When B on Si's site next to a vacancy of N in beta-Si3N4 [P63/m] (charge 0, Cs symmetry) is calculated with DFT (r2SCAN), the ⟨d(B–N)⟩ over 3 N neighbors of the defect B is 1.491 Å and the net spin magnetic moment is 0 Bohr magnetons.